Simulation summary

compound & system & theory & remark & result \\
\hline
methylated amorphous SiO2 (a model of SiOCH), with 2.8 Si-CH3 and 1.4 OH per nm² & reaction O-[C3H9Si]* + Ni(dmap)2 → O-Ni(dmap)* + [C3H9Si]dmap (Ni(dmap)2 = bis(1-dimethylamino-2-propoxo)nickel) at a full inhibitor layer of (dimethylamino)trimethylsilane (bound by SiMe3(NMe2) + H* → SiC3H9* + C2H7N; 0.7 per nm²), 1.45 nm² cell & rev-vdW-DF2//r2SCAN+rVV10 & not checked against measurements; an unconfirmed saddle; one patch of a glass that a learned potential made; the slab may have a lower form & E$_{TS}$ relative to the separated reactants 1.53 eV; reaction barrier from the adsorbed state 2.31 eV \\
bare TiN(100) surface & reaction Mo(CO)6 → Mo(CO)5* + CO* at a full inhibitor layer of octylphosphonic acid (bound by OctPO3H2 → PC8H18O3* + ½ H2; 5.0 per nm²), less one molecule per cell,, cell footprint 1.78 nm² & optB88-vdW//r2SCAN+rVV10 & not checked against measurements; a surface atom is drawn up, over an unknown barrier; from a constrained structure, not a true saddle; its electronic state is in doubt & E$_{TS}$ relative to the separated reactants 6.28 eV; reaction barrier from the adsorbed state 6.98 eV; inhibitor-induced shift in transition-state energy (inhibited minus uninhibited surface, each at its best site) 7.10 eV \\
clean (110) surface of tungsten & reaction Ta(NtBu)(NMe2)3 → Ta(NtBu)(NMe2)2* + NMe2* (Ta(NtBu)(NMe2)3 = (tert-butylimido)tris(dimethylamido)tantalum) at a full inhibitor layer of butanethiol (bound by BuSH → C4H9S* + ½ H2; 6.1 per nm²), less one molecule per cell,, cell footprint 1.48 nm² & rev-vdW-DF2//r2SCAN+rVV10 & not checked against measurements; from a constrained structure, not a true saddle; the reference layer relaxed to a lower form & E$_{TS}$ relative to the separated reactants 5.72 eV; reaction barrier from the adsorbed state 6.35 eV; inhibitor-induced shift in transition-state energy (inhibited minus uninhibited surface, each at its best site) 9.44 eV \\
clean (0001) surface of ruthenium & reaction MoOCl4 → MoCl4* + O*, cell footprint 1.01 nm² & optB88-vdW//r2SCAN+rVV10 & r2SCAN+rVV10 missed its lab check on barriers; a higher saddle may lie on the way; a lower path may exist & E$_{TS}$ relative to the separated reactants -3.81 eV; largest barrier from any local minimum along the path 0.16 eV \\
amorphous HfO$_2$ bearing 6.7 fluorine atoms per square nanometer & reaction [C4H9S]* + Ru(tmm)(CO)3 → [C4H9S]Ru(tmm)(CO)2* + CO (Ru(tmm)(CO)3 = tricarbonyl(trimethylenemethane)ruthenium) at a full inhibitor layer of butanethiol (bound by BuSH + F* → C4H9S* + HF; 4.2 per nm²), less one molecule per cell,, cell footprint 1.19 nm² & r2SCAN+rVV10 & not checked against measurements; an unconfirmed saddle; one patch of a glass that a learned potential made; the slab has a lower form & E$_{TS}$ relative to the separated reactants 1.23 eV; reaction barrier from the adsorbed state 2.00 eV \\
clean (111) surface of copper & reaction HfCp(OMe)3 → Hf(OMe)3* + C5H5* (HfCp(OMe)3 = (cyclopentadienyl)trimethoxohafnium) at a full inhibitor layer of butanethiol (bound by BuSH → C4H9S* + ½ H2; 6.1 per nm²), cell footprint 1.48 nm² & rev-vdW-DF2//r2SCAN+rVV10 & not checked against measurements; a structure isn't fully relaxed; a surface atom is drawn up, over an unknown barrier; from a constrained structure, not a true saddle; its electronic state is in doubt & E$_{TS}$ relative to the separated reactants 3.77 eV; reaction barrier from the adsorbed state 4.16 eV; inhibitor-induced shift in transition-state energy (inhibited minus uninhibited surface, each at its best site) 3.79 eV \\
OH-terminated amorphous Al$_2$O$_3$ (7.2 OH nm⁻²) & reaction [C6H6N]* + InMe3 → Me* + [C6H6N]InMe2 (InMe3 = trimethylindium) at a full inhibitor layer of aniline (bound by aniline + OH* → C6H6N* + H2O; 4.5 per nm²), cell footprint 1.11 nm² & HSE06-D3(BJ)//r2SCAN+rVV10 & not checked against measurements; one patch of a glass that a learned potential made; the slab has a lower form & E$_{TS}$ relative to the separated reactants 1.64 eV; reaction barrier from the adsorbed state 2.18 eV; reaction energy from the separated reactants to the adsorbed products 1.49 eV; energy of the separated products relative to the separated reactants 2.13 eV \\
Si$_{0.5}$Ge$_{0.5}$(100) surface in which each Si–Ge dimer has OH on Si and H on Ge, with the OH alternating between the two sides of the row & reaction Ge-H* + RuO4 → Ge-(RuO4·H)*, cell footprint 1.22 nm² & rev-vdW-DF2//r2SCAN+rVV10 & r2SCAN+rVV10 missed its lab check on barriers; its electronic state is in doubt; one random arrangement of the alloy & E$_{TS}$ relative to the separated reactants -0.69 eV \\
w-CoO(0001) with a bridging OH density of 5.7 × 10¹⁴ cm⁻² (Co native oxide model) & reaction O-H* + Ru(tmm)(CO)3 → O-Ru(CO)3(tmm·H)* (Ru(tmm)(CO)3 = tricarbonyl(trimethylenemethane)ruthenium) at a full inhibitor layer of 3-hexyne (bound by hexyne + H* → C6H11*; 2.8 per nm²), less one molecule per cell,, cell footprint 1.40 nm² & HSE06-D3(BJ)//r2SCAN+rVV10 & not checked against measurements & E$_{TS}$ relative to the separated reactants 0.93 eV; reaction barrier from the adsorbed state 1.61 eV; inhibitor-induced shift in transition-state energy (inhibited minus uninhibited surface, each at its best site) 0.56 eV; reaction energy from the separated reactants to the adsorbed products 0.45 eV \\
clean (110) surface of molybdenum & reaction ZnEt2 → ZnEt* + Et* (ZnEt2 = diethylzinc) at a full inhibitor layer of butanethiol (bound by BuSH → C4H9S* + ½ H2; 5.9 per nm²), less one molecule per cell,, cell footprint 1.54 nm² & rev-vdW-DF2//r2SCAN+rVV10 & not checked against measurements; the top may be a constrained point on the way into the layer & E$_{TS}$ relative to the separated reactants 0.17 eV; inhibitor-induced shift in transition-state energy (inhibited minus uninhibited surface, each at its best site) 1.84 eV \\
Si(110), with one H on each top Si atom & reaction Si-H* + Hf(NEtMe)4 → Si-NEtMe* + HfH(NEtMe)3 (Hf(NEtMe)4 = tetrakis(ethylmethylamido)hafnium), 1.25 nm² cell & rev-vdW-DF2//r2SCAN+rVV10 & r2SCAN+rVV10 missed its lab check on barriers; from a constrained structure, not a true saddle & E$_{TS}$ relative to the separated reactants 0.74 eV \\
hydroxylated hexagonal La2O3(0001), with 10.0 OH per nm² & reaction O-H* + Hf(NMe2)4 → O-Hf(NMe2)3* + HNMe2 (Hf(NMe2)4 = tetrakis(dimethylamido)hafnium) at a full inhibitor layer of aniline (bound by aniline + OH* → C6H6N* + H2O; 3.3 per nm²), less one molecule per cell,, 1.20 nm² cell & rev-vdW-DF2//r2SCAN+rVV10 & not checked against measurements; the slab has a lower form; the surface has many forms, and lower ones may exist & E$_{TS}$ relative to the separated reactants 0.49 eV; reaction barrier from the adsorbed state 1.28 eV; inhibitor-induced shift in transition-state energy (inhibited minus uninhibited surface, each at its best site) 1.78 eV; reaction energy from the separated reactants to the adsorbed products -0.46 eV; energy of the separated products relative to the separated reactants -0.72 eV \\